Q: What does r2SCAN ΔSCF on r2SCAN+rVV10 geometries give for a surface Zr atom (bonded to 6 O, and to O of the adsorbate; 1.3 Å below the adsorbate-free surface's top heavy atom) beside intact adsorbed CF3COOH on pristine monoclinic ZrO$_2$($\bar{1}$11) (at a coverage of 0.75/nm²) (remark: its lab check passed, but had no case like this; at best metastable, as a reacted form is lower; a bond of the surface opens; less sure for a transition metal in a compound)?
A: The ΔBE(Zr 3d5/2) vs. the substrate peak is 0.15 eV, the initial-state part of BE(Zr 3d5/2) − BE(substrate Zr 3d5/2) is 0.00 eV and the core-hole screening contribution to the Zr 3d5/2 BE shift relative to the substrate signal is 0.15 eV.